First-principles data

With rev-vdW-DF2, we obtain for an ordered monolayer of the thiol C11H24S (R-SH → RS* + ½ H2, R = undecyl) on pristine NiAl(110) (remark: this kind of calculation missed its lab check) an optimal packing density in terms of energy per molecule, comparing 3.46 and 4.33 of 3.46 molecules/nm².
With optB88-vdW on rev-vdW-DF2 geometries, we obtain for an ordered monolayer of the phosphonic acid C12H24F3O3P (R-PO(OH)2 → RPO3H* + ½ H2, R = 12,12,12-trifluorododecyl) on pristine (111) facet of Au (remark: this kind of calculation missed its lab check; without the herringbone reconstruction) a packing density with the lowest energy per molecule among 3.43, 3.92 and 4.58 of 4.58 molecules/nm².
With rev-vdW-DF2, we obtain for an ordered monolayer of the sulfonic acid C18H38O3S (R-SO3H → RSO3* + H*, R = octadecyl, H* on a surface anion) on ZrO2(001) (monoclinic, clean surface) (remark: this kind of calculation missed its lab check; at one density or more, includes a rearrangement of the surface) an optimal packing density in terms of energy per molecule, comparing 2.48 and 3.73 of 3.73 molecules/nm².
Calculations on an ordered monolayer of the silanetriol C10H7F17O3Si (O-H* + R-Si(OH)3 → O-Si(OH)2R* + H2O, R = 1H,1H,2H,2H-perfluorodecyl) on hydroxylated rutile SnO2(110), with 4.7 terminal OH and 4.7 bridging OH per nm² with r²SCAN+rVV10 on rev-vdW-DF2 geometries (remark: this kind of calculation missed its lab check; sensitive to the slab's thickness; the silanes aren't cross-linked) yield an optimal packing density in terms of energy per molecule, comparing 2.33 and 3.11 of 2.33 molecules/nm².
Calculations on an ordered monolayer of the thiol C11H25NS (R-SH → RS* + ½ H2, R = 11-aminoundecyl) on pristine (111) facet of Al with optB88-vdW on rev-vdW-DF2 geometries (remark: this kind of calculation missed its lab check) yield a packing density with the lowest energy per molecule among 3.63, 4.15 and 4.84 of 3.63 molecules/nm².
With rev-vdW-DF2, we obtain for an ordered monolayer of the amine C6H7N (R-NH2 → RNH2*, R = phenyl) on bare tetragonal SrTiO3(001), TiO2-ended (remark: this kind of calculation missed its lab check; at one density or more, not every molecule is bonded to the surface) a packing density with the lowest energy per molecule among 2.2, 3.3 and 4.95 of 2.20 molecules/nm².
Calculations on an ordered monolayer of the phosphonic acid C12H27O3P (R-PO(OH)2 → RPO3H* + H*, R = dodecyl, H* on a surface anion) on bare α-Al2O3(1-102) with optB88-vdW on rev-vdW-DF2 geometries (remark: this kind of calculation missed its lab check; at one density or more, protons moved, so the layer isn't quite the equation's product) yield an optimal packing density in terms of energy per molecule, comparing 2.74 and 4.11 of 4.11 molecules/nm².
Calculations on an ordered monolayer of the thiol C6HF5S (R-SH → RS* + H*, R = pentafluorophenyl, H* on a surface anion) on bare rutile TiO2(110) with r²SCAN+rVV10 on rev-vdW-DF2 geometries (remark: this kind of calculation missed its lab check; sensitive to the slab's thickness; at one density or more, not every molecule is bonded to the surface; at one density or more, protons moved, so the layer isn't quite the equation's product) yield a packing density with the lowest energy per molecule among 2.09, 2.61 and 3.49 of 2.09 molecules/nm².